## non-crystalline InGaZnO$_{4}$, In atom (bonded to 4 O; 3.73 Å from the defect) at an O vacancy (charge 0; the missing O was bonded to 2 In and 1 Ga; nearest metals Ga at 1.7 Å, In at 1.9 Å, In at 2.7 Å, In at 3.5 Å and In at 3.6 Å)
LAK on r2SCAN geometries results
remark: such values missed their lab check, which had only other elements; a learned potential made the glass
¹¹⁵In quadrupole coupling C_Q (eQV_zz/h): -167 MHz

## amorphous In-Ga-Zn oxide (In:Ga:Zn = 3:2:1), In atom (bonded to 6 O; 2.94 Å from the defect) at interstitial H (charge +1; as a hydroxyl; nearest metals Ga at 2.4 Å, In at 2.6 Å, In at 2.9 Å, In at 2.9 Å and In at 3.1 Å)
r2SCAN meta-GGA results
remark: such values missed their lab check, which had only other elements; a learned potential made the glass; includes a lasting rearrangement of the glass
¹¹⁵In quadrupole coupling C_Q (eQV_zz/h): 193 MHz
EFG asymmetry parameter η: 0.13